First-principles data

r2SCAN+rVV10 gives the (110) face of simple cubic Po (top layer half a plane of Po, then Po) a surface energy of 0.4 J/m^2.
r²SCAN gives the (111) surface of Zr3Al2O (space group P4132) (ending in Zr3O3 over 3 Zr and, on the other side, ending in 3 Zr over 3 Al) a mean specific surface energy of 1.86 J/m^2 and a mean direction-averaged surface stress (tensile positive) of 1.7 N/m.
HSE06 gives the complex formed by vanadium substituting for Si and Mg substituting for Si in 4H-SiC (space group No. 186) a (+/0) thermodynamic transition level above the valence band edge of 0.34 eV, a donor ionization energy (+/0) of 2.80 eV, an acceptor ionization energy (0/-) of 0.71 eV, a (0/-) thermodynamic transition level below the conduction band edge of 2.43 eV, a (-/2-) thermodynamic transition level above the valence band edge of 2.04 eV and a (-/2-) thermodynamic transition level below the conduction band edge of 1.10 eV.
HSE06 predicts that the (210) surface of GeF3 (space group Fm-3m) (ending in F over F and Ge2F2, from the bulk band edges) has an E_vac − E_VBM of 8.9 eV.
r²SCAN predicts that the (10-10) face of BaPtF6 (space group No. 166) (top layer F, then 2 F and BaPt) has a surface energy of 0.3 J/m^2.
r2SCAN with HSE06 band edges gives V_{Ga} in Ga5As3S3 (space group No. 25) (Wyckoff position 1a (0, 0, 0)) a number of unpaired electrons per defect of charge +1 of 0.00, a number of unpaired electrons per defect of charge -1 of 0.00, a number of unpaired electrons per defect of charge -2 of 1 and a number of unpaired electrons per defect of charge -3 of 0.00.
r2SCAN with HSE06 band edges predicts that Li_{i} in MoO3 (space group No. 176) (remark: further charges may be stable) has a (+/0) thermodynamic transition level above the valence band edge of 3.48 eV and a donor ionization energy (+/0) of 0.84 eV.
r2SCAN with HSE06 band edges predicts that Cu_{Be} in Be2PN3 (space group No. 36) has a number of unpaired electrons per defect of charge +2 of 1, a number of unpaired electrons per defect of charge +1 of 2, a number of unpaired electrons per defect of charge 0 of 1 and a number of unpaired electrons per defect of charge -1 of 0.00.
r2SCAN with HSE06 band edges gives N on O's site in scheelite-type SrMoO4 (space group I41/a) (remark: further charges may be stable) a number of unpaired electrons per defect of charge +3 of 0.00, a number of unpaired electrons per defect of charge +2 of 1, a number of unpaired electrons per defect of charge +1 of 0.00, a number of unpaired electrons per defect of charge 0 of 1 and a number of unpaired electrons per defect of charge -1 of 0.00.
r2SCAN with HSE06 band edges gives As_{S} in AgPS (space group No. 62) a (+/0) thermodynamic transition level above the valence band edge of 0.11 eV, a donor ionization energy (+/0) of 0.78 eV, an acceptor ionization energy (0/-) of 0.75 eV and a (0/-) thermodynamic transition level below the conduction band edge of 0.14 eV.
r2SCAN+rVV10 with HSE06 band edges predicts that La on Ca's site in rock-salt CaSe (space group Fm-3m) (in the growth that favours it most) has a formation energy with the Fermi level at midgap of -0.62 eV.
r²SCAN predicts that the (110) surface of La4MgCo (space group F-43m) (ending in La6Mg2Co2 over Mg and, on the other side, ending in Mg over 5 La) has a mean specific surface energy of 0.78 J/m^2 and a mean direction-averaged surface stress (tensile positive) of 0.4 N/m.